First-principles data

We ran r2SCAN on a (001) slab of monoclinic YMoN3 in C2/c, #15 (8.6 Å thick film) and found that its electron affinity is 4.16 eV.

We ran PBEsol on neutral selenium on the platinum site in a sheet of HfSnPtSe6 (36-atom supercell) and found that its ionization potential (IP) is 5.79 eV.